BaRuIrGe₂ in I-4m2 by PET-OMat-S (machine-learned potential) -> elastic constant C44 46.68 GPa, isotropic Poisson ratio (VRH) 0.188, polycrystalline longitudinal sound velocity 3.742 km s⁻¹, S-wave velocity of the polycrystalline material 2.319 km s⁻¹, Debye characteristic temperature from elastic data 273.0 K